DFT results

clean TiN(100), reaction [C6H13BO2]* + Ru(tmm)(CO)3 → [C6H13BO2]Ru(tmm)(CO)2* + CO (Ru(tmm)(CO)3 = tricarbonyl(trimethylenemethane)ruthenium) at a full inhibitor layer of pinacolborane (bound by HBpin → HBpin*; 2.2 per nm²), less one molecule per cell,, 1.78 nm² cell, gas at 10 Pa
functional: transition-state theory on r2SCAN+rVV10
remark: not checked against measurements; from a constrained structure, not a true saddle; its electronic state is in doubt; with estimated vibrations
log10 of the attempt frequency for reaction from the adsorbed state in s⁻¹ at 250 °C: 13.1
log k (base 10, k in s⁻¹) for the surface reaction from the adsorbed state at 250 °C: -12.6

bare (110) face of tungsten, reaction MoO2Cl2 → MoO2Cl2* (between the inhibitors) at a full inhibitor layer of ethanol (bound by EtOH → C2H5O* + ½ H2; 6.7 per nm²), less one molecule per cell,, 1.48 nm² cell, gas at 10 Pa
functional: transition-state theory on r2SCAN+rVV10
remark: not checked against measurements; from a constrained structure, not a true saddle; the adsorbed precursor is ionized, so this holds only at about one per cell; the inhibitors move aside, over an unknown barrier; the reference layer relaxed to a lower form; the top may be a constrained point on the way into the layer; with estimated vibrations
log10 of the attempt frequency for reaction from the adsorbed state in s⁻¹ at 400 °C: 12.0
log k (base 10, k in s⁻¹) for the surface reaction from the adsorbed state at 400 °C: 9.6

Si(100)-(2×1):H with one H per dimer atom, reaction MoO2Cl2 → MoO2Cl* + Cl* (opening one of the surface's Si-Si bonds), 1.18 nm² cell, gas at 10 Pa
functional: transition-state theory on r2SCAN+rVV10
remark: this method missed its lab check on sticking probabilities; a lower path may exist; a lower, reacted state exists; a spin crossing wasn't calculated; other bonds change too; with estimated vibrations
log10 of the attempt frequency for reaction from the adsorbed state in s⁻¹ at 250 °C: 12.0
log k (base 10, k in s⁻¹) for the surface reaction from the adsorbed state at 250 °C: 0.1

a-HfO2 with a surface OH coverage of 6.7 per nm², reaction [C4H10O3Si]H* + HfCl4 → [C4H10O3Si]HfCl3* + HCl at a full inhibitor layer of butyltrihydroxysilane (bound by Si(nBu)(OH)3 + OH* → SiC4H11O3* + H2O; 4.2 per nm²), 1.19 nm² cell, gas at 10 Pa
functional: transition-state theory on r2SCAN+rVV10
remark: not checked against measurements; from a constrained structure, not a true saddle; one patch of a glass that a learned potential made; the products lie above the transition state; the reference layer relaxed to a lower form; with estimated vibrations
log10 of the attempt frequency for reaction from the adsorbed state in s⁻¹ at 250 °C: 11.4
log k (base 10, k in s⁻¹) for the surface reaction from the adsorbed state at 250 °C: 6.4
log10 of the reactive sticking probability at 250 °C: -5.9